1. ordered Sn0.25Si0.75 (R3m): HSE06@PBE (remark: doubtful: the step to a band edge, which was taken from another method's bands, may not hold here) calculated E_gap 0.64 eV
2. HfSiC2 (P63mc), +0.8% biaxial strain in the (0001) plane: optB88-vdW calculated E_gap 1.22 eV
3. Mg6CdZnO8 (P2/m): r²SCAN calculated E_gap 3.44 eV
4. Ta2B (I4/mcm), constrained to the Mo2B lattice: revTPSS calculated E_gap 0.00 eV; vs measured: unstrained Ta2B (C16 (Al2Cu type), I4/mcm): band gap = 0 eV (a metal, no gap)
5. Sn2Si3Ge4C (P3m1), at 2 GPa: GGA-PBE calculated E_gap 0.00 eV
6. CSi5 (P-6m2), +1% biaxial strain in the (0001) plane, other dimensions held: r²SCAN calculated E_gap 0.00 eV
7. Pb3S2Se (P-3m1), -1.6% biaxial strain in the (0001) plane: GGA-PBEsol calculated E_gap 0.00 eV
8. parascandolaite (KMgF3), under uniaxial strain of +1.5% in the [110] direction: HSE06@PBE calculated E_gap 9.46 eV